| formula | space group | theory | remark | result |
|---|---|---|---|---|
| Pt2Cu2Ge | R-3m | DFT (r2SCAN) | - | smallest copper–copper separation d_min 2.42 Å; dNN(Cu–Ge) 2.53 Å; dNN(Pt–Ge) 2.54 Å |
| Gd5O4(SeO3)2Br3 | C2/m | DFT (r2SCAN) | - | largest local spin moment inside an integration sphere 6.87 μB |
| Y3Rh2IrZn3 | P-62m | DFT (r2SCAN) | - | λ at the reflectance dip 400 nm; reflectivity at the bottom of the spectral dip 54 % |
| YInSeS | R3m | r²SCAN+rVV10 shifted to the HSE06 gap | - | long-wavelength index of refraction 2.82; electronic dielectric constant 7.97; refractive index at a wavelength of 589 nm 3.22; long-wavelength birefringence 0.154; double refraction for 589 nm light 0.231; photon energy hν at the 1 per micron onset of direct absorption 2.62 eV |
| NpNTe | P4/nmm | r²SCAN+rVV10 | - | formation energy from the elements -1.3 eV/atom |
| PrBi2O4I | P4/mmm | DFT (r2SCAN) | - | E(VB) − E(VB−1) 0.17 eV |
| BiCu3O6 | Cmmm | DFT (r2SCAN) | - | logarithmic derivative of the magnetic moment with respect to volume 0.12; hydrostatic bulk modulus 157 GPa |
| Mg2Ru5SiP2 | P4/mbm | DFT (r2SCAN) | - | average QTAIM charge of Mg 1.64 e; average QTAIM charge of Ru -0.58 e; average QTAIM charge of Si 0.36 e; average QTAIM charge of P -0.38 e |
| Cs2RuCl6 (cesium hexachlororuthenate(IV)) | Fm-3m | r²SCAN+rVV10 | - | splitting between the top valence band and the next same-spin band 0.55 eV |
| Ti2Cu2Au | P4/mbm | DFT (r2SCAN) | - | plasma energy ħω_p 3.37 eV; rms band velocity at the Fermi level 2.59 ×10⁵ m/s; figure of merit ρ0λ 12.0 ×10⁻¹⁶ Ω m²; minimum plasma energy ħω_p 2.16 eV; plasma frequency along the direction where it is highest 4.98 eV; electrical resistivity times electron mean free path (ρ·λ) for transport along the best axis 5.87 ×10⁻¹⁶ Ω m² |
| Sc5Ni4Pd | P4/mmm | DFT (r2SCAN) | metallic, and in good metals electrons carry most of the heat | B/G 2.46; longitudinal acoustic velocity 5.56 km s⁻¹; sound velocity vT (shear mode) 2.86 km s⁻¹; average acoustic velocity 3.20 km s⁻¹; Debye temp. 378 K; theoretical minimum κL 0.99 W/m·K |
| La4Co2Pd | I-42d | DFT (r2SCAN) | - | ρλ along the worst axis 76.3 ×10⁻¹⁶ Ω m² |
| K2MgMnF6 | Fm-3m | r²SCAN+U | - | splitting between the top valence band and the next same-spin band 0.01 eV |
| Y3Mg3Ag2Ga | P-62m | DFT (r2SCAN) | - | shear modulus G 18.5 GPa; E-modulus 50.5 GPa; transverse contraction ratio 0.36; theoretical density 4.95 g/cm^3; hydrostatic bulk modulus 61.9 GPa; AU 12 |
| Ag2MnAuCl6 | P1 | r²SCAN+U+rVV10 | - | formation energy from the elements -0.8 eV/atom |
| ZrPtAl2 | Pnma | DFT (r2SCAN) | - | R(450 nm) 52 %; R(550 nm) 54 %; R(633 nm) 55 %; R(650 nm) 55 % |